Formula & Case & Method & Remark & ΔQ in the one-dimensional configuration coordinate diagram (+3/+2) [amu^½ Å] & ΔR$_{max}$ between charge states +3 and +2 [Å] \\
\hline
4H-silicon carbide & phosphorus–vacancy complex (P$_{C}$–Vac$_{C}$), both on k sites of C, spin moment 0 μB in charge state +3 and 1 μB in charge state +2 & DFT (r2SCAN) & the pair isn't bound at some charges & 1.58 & 0.19 \\